Q: What does PBE0-D3(BJ) give for the gas-phase reaction SiCp(NMe2)3 → Si(NMe2)3 + Cp?
A: The shortest Si-C distance to the leaving ligand in the reactant is 1.916 angstrom, the r_max(Si–C), leaving ligand, reactant is 3.515 angstrom, the Wiberg-Mayer bond order to the leaving group (total) is 0.82, the relaxed force constant of the bond that breaks is 220 N/m, the atoms-in-molecules (AIM) charge on the leaving ligand in the reactant is -0.71 e and the electronic dissociation energy with fragments kept at their geometries in the reactant is 386 kJ/mol.